First-principles data

## ruthenium [#194], B_i-O_i defect pair, supercell of 96 sites, pair distance 3.16 Å, 1 shared host neighbour, B with 6 and O with 4 neighbouring Ru
RPBE on rescaled r2SCAN geometries results
remark: not checked against measurements; may not be converged with the cell's size
binding energy (positive for attraction): -0.159 eV

## Mo [Im-3m], Ru-Cl pair (Ru on Mo's site and Cl on Mo's site), 108-site supercell, 3.04 Å apart, on lattice sites 2.73 Å apart, sharing no host neighbours
r²SCAN results
remark: this method missed its lab check on indium's pairs in Cu and Ag
binding energy (positive for attraction): 0.347 eV

## one vanadium atom on free-standing monolayer 1H-TaS2 with oxygen in place of one sulfur of the upper face
RPBE on rev-vdW-DF2 geometries results
remark: the same calculation in r2SCAN+rVV10 missed its lab check
E_ads at the most favorable site, referenced to the isolated atom, positive for binding: 4.87 eV
ETS (through-sheet penetration, free atom = 0): -2.14 eV
energy relative to an adatom on the pristine sheet at its deepest site: -0.24 eV
transition-state energy of through-layer migration, adatom on the pristine layer as reference: 2.49 eV

## rhodium metal [#225], interstitial C paired with Ti substituting for Rh, 108-site supercell, pair separation 2.19 Å, 4 common host neighbors, C coordinated by 5 Rh
PBEsol on rescaled r2SCAN geometries results
remark: not checked against measurements
binding energy (positive for attraction): -0.038 eV

## nickel monosilicide [#62], carbon-nitrogen complex with each atom occupying its own nickel vacancy in an off-centre position, MnP type structure, 96-site supercell, 3.17 Å apart, on lattice sites 3.34 Å apart, sharing 1 host neighbour, C beside 4 Si and 1 Ni, N beside 3 Si and 1 Ni
r²SCAN results
remark: not checked against measurements; may include binding to the vacancies beside the guests; the interaction reaches far, so further shells and periodic images may matter
binding energy (positive for attraction): -0.176 eV

## copper [#225], Ta_Cu–P_Cu defect pair, 108-site cell, d_pair = 4.46 Å, site-to-site distance 4.37 Å, 2 host neighbors in common
PBEsol on rescaled r2SCAN geometries results
remark: the same calculation in r2SCAN missed its lab check on indium's pairs in Cu and Ag
binding energy (positive for attraction): 0.031 eV

## cobalt [#225], interstitial O paired with Ti substituting for Co, 108 sites, d = 3.08 Å, 3 shared host neighbours, O 6-fold coordinated by Co, antiparallel magnetic moments
PBEsol on rescaled r2SCAN geometries results
remark: not checked against measurements
binding energy (positive for attraction): 0.001 eV

## one In adatom on freestanding perfect 1H-WSe2 monolayer with the in-plane lattice expanded by 4% biaxially
HSE06+rVV10 on r2SCAN+rVV10 geometries results
remark: the same calculation in r2SCAN+rVV10 missed its lab check
E_ads at the most favorable site, referenced to the isolated atom, positive for binding: 1.50 eV
ETS (through-sheet penetration, free atom = 0): 1.97 eV

## aluminum [#225], Ru-F complex (substitutional Ru and off-center substitutional F on two Al sites), 108-site cell, d_pair = 4.46 Å, site-to-site distance 4.88 Å, 1 host neighbor in common, CN(F–Al) = 3
RPBE on rescaled r2SCAN geometries results
remark: the same calculation in r2SCAN missed its lab check on indium's pairs in Cu and Ag; may include binding to the vacancy beside F; may not be converged with the k-mesh
binding energy (positive for attraction): -0.002 eV

## one N atom on free-standing graphene with a four-atom hole (one C and its three neighbours)
rev-vdW-DF2 on r2SCAN+rVV10 geometries results
remark: barely checked against measurements
adsorption energy E_ads at the most favourable site (referenced to the free atom, positive means bound): 7.95 eV
relative energy at the most stable site, ½ N2 reference: -2.84 eV
deepest-site energy referenced to an adatom on the defect-free sheet: -7.17 eV

## free-standing monolayer 1H-MoS2 with a 21.8°, S-S-bonded 5-7 tilt boundary and one adsorbed Sr atom
RPBE on r2SCAN+rVV10 geometries results
remark: the same calculation in r2SCAN+rVV10 missed its lab check
E_ads at the most favorable site, referenced to the isolated atom, positive for binding: 3.07 eV
ETS (through-sheet penetration, free atom = 0): 1.84 eV
energy relative to an adatom on the pristine sheet at its deepest site: -2.37 eV
transition-state energy of through-layer migration, adatom on the pristine layer as reference: 2.54 eV

## ruthenium aluminide [#221], H_i-O_i defect pair, CsCl structure type, 108 lattice sites, pair separation 3.76 Å, no common host nearest neighbours, H with 2 Ru and 2 Al nearest neighbours, O with 2 Al and 2 Ru
r²SCAN results
remark: not checked against measurements
binding energy (positive for attraction): -0.071 eV